Simulation summary

V_O with added N near the a-HfO2/a-InGaZn4O7 interface, depth in a-InGaZn4O7 = 6.7 Å, relative to interface 1 by hybrid DFT (HSE06) (remark: one site in one model; a metastable level; the glass itself may hold the carrier; includes a wider rearrangement of the stack; this method missed its lab check) -> Et − Ev (+1/0), a-InGaZn4O7 1.84 eV
gaseous LaO(OH)⁻, doublet, anion of: hydroxooxolanthanum by ωB97X-D3(BJ) -> stockholder (Hirshfeld) charge on La 0.12 e, Hirshfeld atomic charge of the terminal O on the La centre -0.70 e, q_Hirshfeld(OH) -0.42 e, Hirshfeld spin on La 0.99, Hirshfeld ρs of the terminal O at the central La 0.00, Hirshfeld ρs(OH ligand) 0.01
a-InGaZnO4 at a low density of 5.24 g/cm³, O atom (bonded to 3 In and 1 Ga; 3.12 Å from the defect) at an O vacancy (charge +2; the missing O was bonded to 1 In, 1 Ga and 1 Zn; nearest metals In at 2.5 Å, Zn at 2.7 Å, Ga at 2.8 Å, Zn at 3.0 Å and In at 3.1 Å) by DFT (r2SCAN) (remark: such values missed their lab check; a learned potential made the glass) -> nuclear quadrupole coupling constant C_Q of ¹⁷O -4.29 MHz, quadrupole asymmetry parameter η 0.14
GaN(0001) with 0.75 ML OH + 0.25 ML H2O on the surface Ga atoms, reaction OH* + aniline → NHPh* + H2O, simulation cell cross-section 1.05 nm² by ωB97M-V//r2SCAN+rVV10 (remark: not checked against measurements; other bonds change too; the polar slab has an unscreened field; the slab has a lower form) -> energy change of reaction from isolated reactants to adsorbed products -0.23 eV, overall energy change of reaction from isolated reactants to isolated products 0.48 eV, energy required to desorb the gaseous product 0.70 eV
Si(001)-2×1 with adsorbed H on all spectator sites, band of the twist of SiH2 bonded to Cl and Si (one mode per cell) at the reacting site after the step SiH2Cl2(g) → SiH2Cl* + Cl* (at the two atoms of one dimer (bare Si and bare Si)), supercell cross-section 2.4 nm² by DFT (PBEsol) (remark: the product may have lower forms) -> vibrational frequency in the harmonic approximation 653 1/cm
NH2/H-terminated AlN(10-10) (one NH2 on each surface Al, one H on each surface N), band of the N-H stretch of hydrogen-bonded NH2 bonded to Al (one mode per cell) at the reacting site after the step N-H* + SiMe3(NMe2) → N-SiMe3* + HNMe2, supercell cross-section 0.9 nm² by DFT (PBEsol) (remark: not checked against measurements; the product may have lower forms; rough, from few k-points) -> total in-plane IR intensity per cell (both components added) 190 km/mol
unsupported 7-cation-layer ZrO2 (011) slab cleaved from the antipolar Pbca phase, indices in the a, b, c = 10.1, 5.3, 5.1 Å setting, adsorbate-free by r2SCAN+rVV10 (remark: not checked against measurements) -> mean metal–ligand bond distance ⟨d⟩ in metal layer 1 numbered from the surface and averaged over the two faces 2.048 Å, mean metal–ligand bond distance ⟨d⟩ in metal layer 2 numbered from the surface and averaged over the two faces 2.141 Å, mean metal–ligand bond distance ⟨d⟩ in metal layer 3 numbered from the surface and averaged over the two faces 2.155 Å, mean metal–ligand bond distance ⟨d⟩ in metal layer 4 numbered from the surface and averaged over the two faces 2.156 Å
4H-SiC (space group P63mc), Sn on C's site, on the 2b site with 4 Si neighbours at a mean 1.88 Å by G0W0@r2SCAN + r2SCAN relaxation energies (remark: the host's gap may be too narrow; not converged with the cell's size; not checked against measurements) -> (+2/+1) thermodynamic transition level above the valence band edge 0.50 eV, (+1/0) thermodynamic transition level above the valence band edge 1.01 eV
shorted metal-ferroelectric-metal structure of Pca2_1 Hf0.5Zr0.5O2(001) with W(110) as top and bottom electrodes, 8 cation planes thick, ordered alloy, bcc W strained to fit the film, abrupt single-domain model, polarization counted from cubic fluorite, with Ti in place of all the outermost cations at its top interface, at the bottom electrode by PBEsol on r2SCAN+rVV10 geometries (remark: the same calculation in r2SCAN+rVV10 missed its lab check; includes any change in the interface's bonding) -> ferroelectric modulation of the electron barrier height (polarisation away from minus towards the electrode) -0.23 eV
nickel monoaluminide (space group Pm-3m), Al self-interstitial by RPBE (remark: not checked against measurements; its lowest form is Al on Ni's site plus Ni interstitial) -> defect formation energy (effective), E_f^eff, for the on-stoichiometry crystal at 300 °C 5.00 eV, pair binding energy (Al on Ni's site and Ni interstitial, energy released on pairing) 0.57 eV
the gas-phase ion-pair formation e⁻ + B(OEt) → B⁻ + OEt⁺ (rearranged) + e⁻ by B2GP-PLYP-D3(BJ)//ωB97X-D3(BJ) (remark: not checked against measurements) -> thermochemical threshold Eth(0 K) 12.27 eV
neon–antimony neutral-atom pair in isolation, lowest of the calculated electronic states by scalar-relativistic r2SCAN -> highest occupied molecular orbital energy at a separation of 0.5 Å -4.66 eV, highest occupied molecular orbital energy at a separation of 0.6 Å -4.27 eV, highest occupied molecular orbital energy at a separation of 0.7 Å -4.34 eV, highest occupied molecular orbital energy at a separation of 0.8 Å -5.23 eV, highest occupied molecular orbital energy at a separation of 0.9 Å -4.67 eV, highest occupied molecular orbital energy at a separation of 1 Å -4.15 eV
amorphous In-Ga-Zn-O (In:Ga:Zn = 4:1:1), O atom (bonded to 3 In; 3.83 Å from the defect) at interstitial H (charge -1; as H on metal; nearest metals Zn at 1.7 Å, In at 2.1 Å, Ga at 2.2 Å, In at 3.2 Å and In at 3.7 Å) by DFT (r2SCAN) (remark: not checked against measurements; a learned potential made the glass; usually not the lowest form at this charge; includes a lasting rearrangement of the glass; without the cell's charged background, about 0.2 eV higher per unit of positive charge; with the core hole its sign may differ) -> O 1s binding energy shift without final-state effects, relative to the O average in the defect-free film -0.58 eV, O 1s BE shift (initial state only, same atom, defective minus pristine) 0.06 eV
free-standing HfO2 slab (parent phase: tetragonal P42/nmc, orientation: (112), cation layers: 8), orientation given for a 3.6 × 3.6 × 5.2 Å bulk cell, each surface with 1 NH in place of 1 O per 36 Å² by one-shot HSE06 on r2SCAN+rVV10 orbitals and geometries (remark: not checked against measurements; it may have no barrier to the lower form; only metastable) -> surface energy σ (mean of both faces, relative to the crystal and free NH3 and H2O at 0 K) 2.03 J/m2, E − E_ref (ref.: bulk monoclinic P21/c with isolated NH3 and H2O at 0 K) 732.0 meV per cation, total-energy change per substitution of NH for O on the bare film, with uptake of NH3 and release of H2O (negative when energetically favoured) 0.770 eV
the reaction CH3C(CH2)C(C)CH2* + O* → CH2C(C)C(CH2)CH2* + OH* on Ru(10-15) by rev-vdW-DF2 (remark: not checked against measurements) -> ΔE_rxn (species adsorbed separately) 0.34 eV
decomposition of surface-bound CFO to surface-bound CO and fluorine adatom on Mo(110) by harmonic transition-state theory on optB88-vdW//rev-vdW-DF2 (remark: the same calculation in rev-vdW-DF2 missed its lab check on barriers) -> log10(kf/s⁻¹) at 200 °C 11.4, log10(kf/s⁻¹) at 300 °C 11.7, log10(kf/s⁻¹) at 400 °C 11.9, log₁₀(k_−1/s⁻¹), reverse step, per site with θ = 1 for each reacting adsorbate, T = 300 °C -1.5
fragmentation of Cu(111)-bound SiHOC(CF3)(CHC(CF3)(O)) into SiH and hexafluoroacetylacetonate (hfac) adsorbates, hfac: hexafluoroacetylacetonate by rev-vdW-DF2 -> O-Si bond length in the transition state (breaking bond) 2.65 Å, TS imaginary mode frequency with a frozen slab (absolute value) 30 1/cm, Q_ads^TS (Bader, net) -0.40 e, E_ZPE(TS) − E_ZPE(IS) 0.01 eV
decomposition of adsorbed Ir(cyclo[C(CH2)CHCHCHCH])(1,5-cyclooctadiene) to adsorbed Ir(1,5-cyclooctadiene) and adsorbed cyclo[C(CH2)CHCHCHCH] on the (111) surface of iridium, cod: 1,5-cyclooctadiene by RPBE//rev-vdW-DF2 -> ETS − EIS, with the adsorbed reactant as initial state 0.37 eV
non-crystalline Al2O3 with 7.2 surface OH groups per square nanometer, reaction O-H* + MoO2Cl2 → O-MoO2Cl* + HCl at a full inhibitor layer of phenol (bound by phenol + OH* → C6H5O* + H2O; 3.6 per nm²), supercell area 1.11 nm², p_gas = 10 Pa by transition-state theory on rev-vdW-DF2//r2SCAN+rVV10 (remark: not checked against measurements; an unconfirmed saddle; one patch of a glass that a learned potential made; the slab has a lower form; with estimated vibrations) -> log10 of the rate constant from the adsorbed state in s⁻¹ at 400 °C 5.4
reaction of Co(CH2CHCH2)* with O* forming Co* and CH2CHCH2O* on Co(0001) by harmonic transition-state theory on r2SCAN+rVV10//rev-vdW-DF2 (remark: the same calculation in rev-vdW-DF2 missed its lab check on barriers; the saddle is only one stage's, and another may be higher; DFT didn't follow the whole path) -> log10 of the forward rate constant in s⁻¹ at 200 °C, per site at unit coverages -4.6, log10 of the forward rate constant in s⁻¹ at 300 °C, per site at unit coverages -1.5, log10 of the forward rate constant in s⁻¹ at 400 °C, per site at unit coverages 0.7, log₁₀(k_−1/s⁻¹), reverse step, per site with θ = 1 for each reacting adsorbate, T = 300 °C 3.8
the reaction Ir(acac)(CO)2* → Ir(acac)(CO)* + CO* on Si-terminated IrSi(011) (axes b < a < c) precovered with 6.4 Cl per nm², 1.57 nm² cell, acac: acetylacetonate by RPBE//rev-vdW-DF2 (remark: the surface itself rearranges; the layer rearranges into a higher form than its reference, and a lower one may exist; the reactant is unbound in this method, so this means little) -> ETS − EIS, with the adsorbed reactant as initial state 0.31 eV
O-deficient, La-doped monoclinic Hf0.5Zr0.5O2 (P21/c), 6.25% of cation sites holding La and 1.56% of O sites empty for charge neutrality, epitaxial constraint: polar phase (001), biaxial strain -1%, orientation of lowest energy for this phase, 1 SQS, Hf15Zr15La2O63 by r2SCAN+rVV10 -> calculated density 8.017 g/cc, effective infrared-active mode frequency 343 1/cm
gaseous SiI3OCH(CH2N(CH3)2)(CH3), 10 Pa in 100 Pa of N2 by unimolecular rate theory on PBE0-D3(BJ) (remark: the same calculation in ωB97M-V missed its lab check on main-group rates; faster routes may be missing) -> log10 of an upper bound on the total one-step unimolecular decomposition rate in s⁻¹ at 100 °C -16.2, log10 of an upper bound on the total one-step unimolecular decomposition rate in s⁻¹ at 200 °C -9.7, log10 of an upper bound on the total one-step unimolecular decomposition rate in s⁻¹ at 300 °C -5.2, log10 of an upper bound on the total one-step unimolecular decomposition rate in s⁻¹ at 400 °C -2.0, T at which k_uni,max = 0.01 s⁻¹ (upper bound, all one-step unimolecular decomposition channels) 400 °C
gadolinium-doped HfO2 in the polar Pca2_1 phase, Gd on 6.25% of cation sites with compensating V_O on 1.56% of O sites, (111)-oriented film, ε = +1% (biaxial), one Hf30Gd2O63 special quasirandom structure, monodomain, x1 along the long cell axis, x3 along P referenced to fluorite by DFT (r2SCAN) (remark: not checked against measurements) -> piezoelectric strain coefficient d33,f of a clamped thin film, normal to the film plane -1.63 pm/V